Calculated properties

- PtNa2S2 [No. 36], substitutional Te on the S site (7-fold site), 1/12 substitution: AM05 (remark: doubtful: it includes the strain energy of another functional's geometry) ΔE_sub 0.73 eV
- MoIrSi [Pnma], As substituting for Si, 1 in 8: r2SCAN+SOC ΔE_sub 1.28 eV
- Cu6Pt [No. 166], substitutional Ag on the Pt site, 1/4 substitution: r2SCAN+SOC (remark: doubtful: it includes the strain energy of another functional's geometry) ΔE_sub 0.95 eV
- In9LaCa2 [No. 123], substitutional Mg on the Ca site, 1/4 substitution: WC (remark: doubtful: it includes the strain energy of another functional's geometry) ΔE_sub 1.41 eV
- Pt9Mg2Sb [No. 123], substitutional Cd on the Mg site, 1/8 substitution: HSE06 ΔE_sub 1.68 eV
- Sn3Nb10Ta2As [No. 47], substitutional Pb on the Sn site (next to 10 Nb and 2 Ta), 1/6 substitution: HSE06 ΔE_sub 1.09 eV
- GeSb4STe6 [No. 164], substitutional Hg on the Sb site (next to 6 Te), 1/16 substitution: rVV10 ΔE_sub 0.60 eV
- Mg2SiO4 [No. 164], substitutional Bi on the Mg site (site 2 of 2), 1/12 substitution: LDA (remark: doubtful: it includes the strain energy of another functional's geometry) ΔE_sub 8.03 eV
- TlPdY [No. 157], substitutional Au on the Tl site, 1/9 substitution: r2SCAN ΔE_sub -0.37 eV
- IrNi3La2Ge4 [No. 35], substitutional In on the Ge site (next to 2 Ir and 2 Ni), 1/12 substitution: HSE06 ΔE_sub 0.86 eV
- Sn3Ge4 [R-3m], As substituting for Ge (site 2 of 4), 1 in 24: r2SCAN ΔE_sub 0.24 eV
- Al4GaPAs4 [No. 1], substitutional S on the As site (site 4 of 4), 1/12 substitution: r2SCAN+D3(BJ)-ATM (remark: doubtful) ΔE_sub 0.22 eV
- ZrPbK2Se4 [No. 10], substitutional As on the Se site (6-fold site), 1/16 substitution: r2SCAN+rVV10 (remark: doubtful: it includes the strain energy of another functional's geometry) ΔE_sub 1.94 eV
- TaNi2Te3, Mn substituting for Ni (9-fold site) in a sheet, 1 in 12: WC (remark: doubtful: it includes the strain energy of another functional's geometry) ΔE_sub 0.83 eV
- NiPt2Y3 [No. 11], substitutional Ca on the Y site (next to 1 Ni and 6 Pt), 1/12 substitution: r2SCAN ΔE_sub 0.77 eV
- Al2GaBAs4 [No. 25], substitutional Ge on the Ga site, 1/4 substitution: r2SCAN ΔE_sub 1.60 eV